Simulation summary

Crystal	Symmetry	Method	Result
Sc5IrCu4	P4/mmm	r²SCAN	states at the Fermi level per eV per atom of its element (Sc 3d) 0.67; states at the Fermi level per eV per atom of its element (Ir 5d) 0.24; states at the Fermi level per eV per atom of its element (Cu 3d) 0.11
Sc5Tl6	Immm	r²SCAN	states at the Fermi level per eV per atom of its element (Sc 3d) 0.78; states at the Fermi level per eV per atom of its element (Tl 6s) 0.030; states at the Fermi level per eV per atom of its element (Tl 6p) 0.22
La2Ag3Sn6	Cmcm	r²SCAN	states at the Fermi level per eV per atom of its element (La 5d) 0.53; states at the Fermi level per eV per atom of its element (La 4f) 0.12; states at the Fermi level per eV per atom of its element (Ag 4d) 0.079; states at the Fermi level per eV per atom of its element (Sn 5s) 0.041; states at the Fermi level per eV per atom of its element (Sn 5p) 0.37
Sc3PdPt2In3	P-62m	r²SCAN	states at the Fermi level per eV per atom of its element (Sc 3d) 0.92; states at the Fermi level per eV per atom of its element (Pd 4d) 0.17; states at the Fermi level per eV per atom of its element (Pt 5d) 0.16; states at the Fermi level per eV per atom of its element (In 5s) 0.027; states at the Fermi level per eV per atom of its element (In 5p) 0.58